formula	space group	case	theory	remark	result
ligand-exchange reaction Si(CH3)3(N(CH3)2) + BH3 → SiH(CH3)2(N(CH3)2) + BH2CH3 in the gas phase	-	-	CCSD(T)//ωB97X-D3(BJ)	not checked against measurements	activation enthalpy at 298 K relative to the separated reactants on the singlet surface 42.9 kJ mol⁻¹
amorphous phase of InGaZnO4 (3 K/ps quench)	-	Zn atom (bonded to 4 O; 2.51 Å from the defect) at interstitial H (charge -1; as H on metal; nearest metals Zn at 1.8 Å, In at 1.9 Å, Zn at 2.5 Å, In at 3.4 Å and Zn at 3.5 Å)	HSE06 on r²SCAN geometries	such values missed their lab check; a learned potential made the glass; usually not the lowest form at this charge; includes a lasting rearrangement of the glass	QCC C_Q for Zn-67 -16.5 MHz
gas-phase cleavage of the parent ion AlFI⁺ into the fragment ion AlF⁺ and atomic I	-	-	ωB97M-V//ωB97X-D3(BJ)	not checked against measurements	energy of dissociation at 0 K 3.27 eV
β-Si3N4	P63/m	Mn on Si's site, charge -2, spin 5/2, about Cs symmetry, nucleus: N with 3 Si at 1.73 to 1.76 Å, 3.05 Å from the atom with the most spin	HSE	-	¹⁴N isotropic hyperfine coupling constant 0.67 MHz; axial part b of the ¹⁴N hyperfine interaction (A∥ = a_iso + 2b) 0.31 MHz; e²Qq/h (¹⁴N) -2.43 MHz; asymmetry parameter of the electric-field-gradient (EFG) tensor 0.08; Voronoi atomic spin population ρ 0.017 electrons; atomic s spin population ρ_s (PAW sphere) 0.001 electrons
isolated neutral Fe–Pb diatomic system	-	lowest electronic state found	scalar-relativistic r²SCAN	-	gap from the lowest to the next electron configuration found with the atoms 1.6 Å apart 0.30 eV; gap from the lowest to the next electron configuration found with the atoms 1.8 Å apart 0.01 eV; gap from the lowest to the next electron configuration found with the atoms 2 Å apart 0.12 eV; gap from the lowest to the next electron configuration found with the atoms 2.2 Å apart 0.11 eV; gap from the lowest to the next electron configuration found with the atoms 2.4 Å apart 0.09 eV
reaction of [Si(H2SiO4)(OH)3]⁻ with H4SiO4 in water to give [Si(H2SiO4)(H3SiO4)(OH)2]⁻ and H2O	-	ligand, in any protonation state: silicate	ωB97M-V/SMD//B3LYP-D4 with 12 explicit outer waters	not checked against measurements, and ωB97M-V/SMD's mean absolute error on binding constants is 1.8 log units	log10 equilibrium constant (25 °C) 3.9; ΔG° of reaction at 25 °C -22.4 kJ mol⁻¹
silicon carbide	P63mc, hexagonal	substitutional Hf on the Si site at the (4,4) quadruple Shockley stacking fault on the (0001) plane, 4H polytype, Zhdanov numbers counted towards the Si face, charge 0, relative to its cubic site in the bulk	r²SCAN (VASP)	not checked against measurements	segregation energy E_seg (negative if favourable) in locally hexagonal stacking, 0.9 Å from the fault centre on the anion-face side 0.225 eV; E_seg (cubic stacking, 1.6 Å from the fault midplane toward the cation face) 0.010 eV; relative defect energy ΔE at a cubic (k) site 3.5 Å from the fault mid-plane towards the anion-polar face 0.198 eV; E_seg (cubic stacking, 4.1 Å from the fault midplane toward the cation face) 0.213 eV; E_seg (hexagonal stacking, 14.2 Å from the fault midplane toward the cation face) 0.229 eV
bare NiAl(110)	-	F atom (bonded to Mo, and to Al of the surface; F-Mo 2.21 Å, F-surface Al 1.78 Å; one of 2 alike) of intact adsorbed MoF6, coverage 1.08 per nm²	PBEsol ΔSCF on r²SCAN+rVV10 geometries	not checked against measurements; partly dissociated, with a bond stretched by over 18%	F 1s core-electron binding energy shift (ΔCEBE) relative to F bound to Mo in an isolated MoF6 molecule once the adsorbate-free substrate's work function is added -3.62 eV
unsupported 6-cation-layer ZrO2 (010) slab cleaved from the antipolar Pbca phase	-	indexed on a 10.1 × 5.3 × 5.1 Å cell, in-plane lattice relaxed, with areas as cut, bare	r²SCAN on r²SCAN+rVV10 geometries	not checked against measurements	specific surface energy (mean of both faces) 1.67 J/m²; energy above the bulk monoclinic (P21/c) polymorph 483.7 meV per cation; bulk energy difference ΔE, parent phase minus monoclinic (P21/c) phase 39.8 meV per cation; magnitude of the vacuum-level step across the film 0.00 eV
Si2N2O	Cmc21	interstitial Sn, in the lowest form on its migration path	HSE	not checked against measurements	trace of the relaxation volume tensor for q = +2, E_F at the VBM 6.5 Å³; relaxation volume for q = +2, E_F at the CBM 25.1 Å³
amorphous Al2O3 with 7.2 OH per nm²	-	reaction OH* + Hacac → acac* + H2O (Hacac = acetylacetone (enol)), 1.11 nm² cell	r²SCAN+rVV10	one patch of a glass that a learned potential made; the slab has a lower form	H–O separation at the saddle point for the bond that forms 0.99 Å; Al–O separation at the saddle point for the bond that forms 2.44 Å; d_TS(O–H) of the bond cleaved in the reaction 1.65 Å; d_TS(Al–O) of the bond cleaved in the reaction 1.91 Å; lower bound on ν_imag of the transition state 148 cm-1; zero-point energy of the transition state less that of the separated reactants 0.07 eV
Σ5 (210)[001] symmetric tilt CSL boundary in L1₂ Al3Sc with Sc substituted by W	-	substituting on the most compressed Sc site, one solute atom per 1.12 nm²	r²SCAN	not checked against measurements	solute segregation energy, referenced to a substitutional site in bulk Al3Sc (negative values favour segregation) -0.43 eV
antipolar o-Hf0.5Zr0.5O2 (Pbca) with 3.12% Mg cation substitution compensated by 1.56% vacancies on the O sublattice	-	clamped to the polar phase's (001) plane at -3% biaxial strain, in its own lowest orientation, one quasi-random Zr16Hf15MgO63 cell	r²SCAN+rVV10	not checked against measurements	energy difference from the polar Pca2_1 film, E − E_film(Pca2_1) -87.1 meV per formula unit
zinc-blende gallium(III) phosphide	F-43m, cubic	V_P–V_Ga center, charge +2, spin 1, about Cs symmetry, nucleus: P with 4 Ga at 2.36 to 2.37 Å, 3.89 Å from the atom with the most spin, mean of 2 alike	DD-PBE0 on HSE06 geometries	the isotropic part lacks core polarization	³¹P isotropic hyperfine interaction a_iso 16.4 MHz; dipolar ³¹P hyperfine coupling T (A∥ = A_iso + 2T) 7.86 MHz
Bi-doped Ge (Fd-3m, 8.1×10²⁰ cm⁻³, 1.85 at.% substitutional Bi)	-	periodic array of neutral dopants, at the undoped r2SCAN lattice	r²SCAN	rough, as the carriers share unlike valleys	mean linear strain ε_lin if the fixed-cell constraint were released 0.614 %; ratio of linear lattice strain to dopant concentration, ε/N 7.58 Å³
Rh monomer at an A step (square microfacet) on Ru(0001)	-	-	transition-state theory on PBEsol	the same calculation in r2SCAN+rVV10 missed its lab check on barriers	step-edge diffusion hop rate per path along the lower side of the step at 25 °C 0.00022 s⁻¹; step-edge diffusion hop rate per path along the lower side of the step at 100 °C 0.43 s⁻¹; step-edge diffusion hop rate per path along the lower side of the step at 250 °C 2400 s⁻¹; step-edge diffusion hop rate per path along the lower side of the step at 400 °C 290000 s⁻¹
amorphous MgSiO3	-	reaction Si-O + NH3 → Si-NH2 + H-O of one molecule with one Si-O bond, at one 1.62 Å bond picked as typical, with the attacked Si bonded to 4 O, and the leaving O to 1 Si and 3 Mg at angles of 80°, 128° and 139° to the bond, with the molecule beside it, before it reacts	r²SCAN+rVV10	a learned potential made the glass; other bonds change too	q_Bader(attacked Si) 3.22 e; Bader charge on the leaving O atom -1.65 e; Bader charge of the nitrogen from the molecule -1.37 e; net atomic charge of the transferred H from Bader analysis 0.45 e
aqueous [Ni(SO3)(H2O)5]	-	octahedral, triplet, ligand bound by 1 O; ligand, in any protonation state: sulfite	B3LYP-D4/C-PCM with no outer waters	-	O–H distance for the bond involving the most positive hydrogen atom 0.971 Å; E_ZPE 354.6 kJ mol⁻¹; co-ordination number of the nickel centre 6
alpha-quartz silicon dioxide	-	Cd_Si defect	r²SCAN	this charge state isn't settled	Bader charge on Cd for defect charge state q = +3 1.40 e; Bader charge on Cd for defect charge state q = +2 1.35 e; Bader charge on Cd for defect charge state q = 0 1.45 e
diamond cubic silicon	Fd-3m, cubic	Pt_Si–In_Si center, charge +1, atom: Si with 1 Pt at 2.34 Å and 3 Si at 2.36 to 2.37 Å, 2.3 Å from the defect	PBEsol ΔSCF on r²SCAN geometries	such values missed their lab check; one k-point can split like atoms by about 0.3 eV; the frozen core may make Si's shifts 10 to 20% too large; less sure, as charge may have moved towards the hole	ΔE_B(Si 2p) relative to the perfect crystal 0.41 eV
Mg/Hf co-substituted wurtzite GaN with cation-site fractions of 8.33% Mg and 8.33% Hf	-	(0001) film at 0% biaxial strain, one quasi-random Ga40Mg4Hf4N48 cell, single domain	LDA	the same calculation in r2SCAN+rVV10 missed its lab check	piezoelectric strain coefficient d33,f of a clamped thin film, normal to the film plane 3.99 pm/V
gaseous ZnEt2(NHMe2)	-	-	PBE0-D3(BJ)	-	molecular dipole 3.51 D; highest occupied molecular orbital eigenvalue, ε_HOMO -5.93 eV; calculated E_LUMO − E_HOMO 5.53 eV; vibrational zero-point energy 585.8 kJ mol⁻¹; S⦵(298 K) 487 J/(mol K); harmonic frequency of the strongest IR band 3006 cm-1
gas-phase dissociation ZnMe(OPh) → Zn(OPh) + CH3	-	-	r²SCAN-D4//ωB97X-D3(BJ)	not checked against measurements	bond cleavage energy at 0 K 3.03 eV
CH4/m-HfO2(-111) (clean surface)	-	coverage 0.76 per nm², intact	RPBE-D3//r²SCAN+rVV10	-	binding energy to the surface (negative if bound) -0.22 eV